## O dangling bond (backed by one Al) with added H near the interface of amorphous Al2O3 on monolayer MoS2, at a depth of 0.3 Å in amorphous Al2O3 from interface 2
HSE06+D3(BJ) results
remark: one site in one model; a nearby site is lower; a lower state of another sort isn't counted; includes a wider rearrangement of the stack; a lower structure may be missing; not checked against measurements
binding energy (positive if bound) relative to interstitial H 6.5 Å into the amorphous Al2O3 (Fermi level at the CBM of monolayer MoS2): 2.06 eV